DFT results

amorphous InGaZnO<sub>4</sub> generated with a cooling rate of 270 K/ps, O atom (bonded to 2 Ga and 2 Zn; 3.45 Å from the defect) at interstitial H (charge +1; as a hydroxyl; nearest metals In at 2.5 Å, Zn at 2.5 Å, Zn at 2.7 Å, Zn at 2.7 Å and In at 2.7 Å) / r²SCAN (remark: such values missed their lab check; a learned potential made the glass) / ¹⁷O quadrupole coupling constant (C_Q): 2.66 MHz / asymmetry η<sub>Q</sub> of the quadrupole coupling tensor: 0.56
amorphous In-Ga oxide (In:Ga = 1:1), O atom (bonded to 1 In and 2 Ga; 2.76 Å from the defect) at interstitial H (charge -1; as H on metal; nearest metals Ga at 1.5 Å, In at 1.9 Å, In at 3.1 Å, Ga at 3.2 Å and Ga at 3.2 Å) / LAK on r2SCAN geometries (remark: such values missed their lab check; a learned potential made the glass; usually not the lowest form at this charge) / ¹⁷O quadrupole coupling constant (C_Q): 4.44 MHz
a-InZnO (In:Zn = 1:3), O atom (bonded to 1 In and 2 Zn at 1.87 to 2.01 Å), quenched sample no. 1, free of defects / LAK on r2SCAN geometries (remark: such values missed their lab check; a learned potential made the glass) / ¹⁷O quadrupole coupling constant (C_Q): 4.78 MHz
a-InZnO (In:Zn = 1:5), O atom (bonded to 1 In and 3 Zn; 3.59 Å from the defect) at an O vacancy holding one H (charge -1; as H on metal; the missing O was bonded to 4 Zn; nearest metals Zn at 1.8 Å, Zn at 1.9 Å, Zn at 2.1 Å, Zn at 2.7 Å and Zn at 3.1 Å) / LAK on r2SCAN geometries (remark: such values missed their lab check; a learned potential made the glass; it may ionize in a larger cell; metals trap two of the electrons, and in HSE06 such forms are almost never as stable as charge +1) / ¹⁷O quadrupole coupling constant (C_Q): -2.75 MHz
amorphous In-Ga-Zn oxide (In:Ga:Zn = 1:1:2), O atom (bonded to 2 Ga and 1 Zn; 2.49 Å from the defect) at an O vacancy holding one H (charge -1; as H on metal; the missing O was bonded to 2 Ga and 1 Zn; nearest metals In at 1.8 Å, Zn at 2.1 Å, Ga at 2.7 Å, In at 3.0 Å and Ga at 3.1 Å) / LAK on r2SCAN geometries (remark: such values missed their lab check; a learned potential made the glass; it may ionize in a larger cell; metals trap two of the electrons, and in HSE06 such forms are almost never as stable as charge +1) / ¹⁷O quadrupole coupling constant (C_Q): 5.60 MHz
amorphous In-Ga-Zn oxide (In:Ga:Zn = 2:1:2), O atom (bonded to 3 In and 1 Zn; 2.59 Å from the defect) at an O vacancy holding two H (charge 0; as two H on metals; the missing O was bonded to 3 In and 1 Ga; nearest metals Ga at 1.9 Å, In at 2.3 Å, In at 2.6 Å, In at 2.6 Å and Ga at 3.3 Å) / LAK on r2SCAN geometries (remark: such values missed their lab check; a learned potential made the glass) / ¹⁷O quadrupole coupling constant (C_Q): -1.72 MHz
amorphous mixed oxide of indium, gallium and zinc in the atomic proportions 2:1:3, O atom (bonded to 1 In, 1 Ga and 2 Zn; 2.98 Å from the defect) at interstitial H (charge +1; as a hydroxyl; nearest metals Zn at 2.4 Å, Zn at 2.4 Å, In at 2.7 Å, In at 2.8 Å and In at 2.8 Å) / HSE06 on r2SCAN geometries (remark: such values missed their lab check; a learned potential made the glass; the sign means little, as η is near 1) / ¹⁷O quadrupole coupling constant (C_Q): 2.23 MHz
amorphous In-Ga oxide (In:Ga = 2:1), O atom (bonded to 4 In; to 3 In without the defect; 2.77 Å from the defect) at interstitial H (charge -1; as H on metal; nearest metals In at 1.9 Å, Ga at 2.4 Å, In at 2.6 Å, Ga at 2.9 Å and In at 3.0 Å) / HSE06 on r2SCAN geometries (remark: such values missed their lab check; a learned potential made the glass; usually not the lowest form at this charge; the sign means little, as η is near 1) / ¹⁷O quadrupole coupling constant (C_Q): -2.99 MHz
amorphous-phase In<sub>2</sub>O<sub>3</sub>, O atom (bonded to 3 In; 3.96 Å from the defect) at interstitial H (charge -1; as H on metal; nearest metals In at 2.0 Å, In at 2.0 Å, In at 2.6 Å, In at 2.8 Å and In at 3.4 Å) / HSE06 on r2SCAN geometries (remark: such values missed their lab check; a learned potential made the glass; usually not the lowest form at this charge) / ¹⁷O quadrupole coupling constant (C_Q): 3.82 MHz
amorphous mixed oxide of indium, gallium and zinc in the atomic proportions 5:1:6, O atom (bonded to 4 Zn; 3.29 Å from the defect) at an O vacancy (charge 0; the missing O was bonded to 2 In and 2 Zn; nearest metals In at 1.4 Å, Zn at 2.2 Å, Zn at 2.6 Å, Zn at 2.6 Å and In at 2.7 Å) / r²SCAN (remark: such values missed their lab check; a learned potential made the glass; the sign means little, as η is near 1) / ¹⁷O quadrupole coupling constant (C_Q): -2.86 MHz / asymmetry η<sub>Q</sub> of the quadrupole coupling tensor: 0.91
amorphous mixed oxide of indium, gallium and zinc in the atomic proportions 1:3:6, O atom (bonded to 1 In, 1 Ga and 1 Zn; 3.33 Å from the defect) at an O vacancy (charge 0; the missing O was bonded to 2 In, 1 Ga and 1 Zn; nearest metals Zn at 1.8 Å, In at 1.8 Å, Ga at 2.3 Å, In at 2.6 Å and Zn at 3.3 Å) / r²SCAN (remark: such values missed their lab check; a learned potential made the glass; it may ionize in a larger cell) / ¹⁷O quadrupole coupling constant (C_Q): 4.56 MHz / asymmetry η<sub>Q</sub> of the quadrupole coupling tensor: 0.71
amorphous In-Ga-Zn oxide (In:Ga:Zn = 2:2:1), O atom (bonded to 3 Zn; 3.11 Å from the defect) at interstitial H (charge -1; as H on metal; nearest metals Zn at 1.7 Å, Ga at 1.7 Å, Ga at 3.1 Å, Ga at 3.4 Å and Zn at 3.5 Å) / r²SCAN (remark: such values missed their lab check; a learned potential made the glass; usually not the lowest form at this charge) / ¹⁷O quadrupole coupling constant (C_Q): 4.50 MHz / asymmetry η<sub>Q</sub> of the quadrupole coupling tensor: 0.18